Calculated properties

Formula, Space group, Functional, Formation energy per atom [eV per atom]
NaMn2InSe4, I-42m, SevenNet-l3i5 (machine-learned potential), -0.6